Computed values

Task: estimate the r2SCAN result for V4Mn3Os (No. 47) (spin-restricted).
Answer: shear modulus G 143 GPa and Young's modulus (Y) 366 GPa

Q: What does r2SCAN give for NbAs (No. 109)?
A: The shear modulus G is 97 GPa and the Young's modulus (Y) is 245 GPa.

Task: estimate the r²SCAN+rVV10 result for KCaCl3 (No. 62).
Answer: shear modulus G 12 GPa and Young's modulus (Y) 32 GPa

Task: estimate the r2SCAN result for NdNiSn (Pnma).
Answer: shear modulus G 36 GPa and Young's modulus (Y) 94 GPa

Q: What does r²SCAN+U+rVV10 give for LuWO4 (No. 13)?
A: The shear modulus G is 78 GPa and the Young's modulus (Y) is 204 GPa.

Task: estimate the r2SCAN result for La3RuIn (No. 221).
Answer: shear modulus G 19 GPa and Young's modulus (Y) 52 GPa

Task: estimate the r2SCAN result for Zn3MnS4 (P3m1).
Answer: shear modulus G 30 GPa and Young's modulus (Y) 78 GPa

Task: estimate the r2SCAN result for Zr2Ti3Ge4 (No. 14).
Answer: shear modulus G 93.1 GPa and Young's modulus (Y) 229 GPa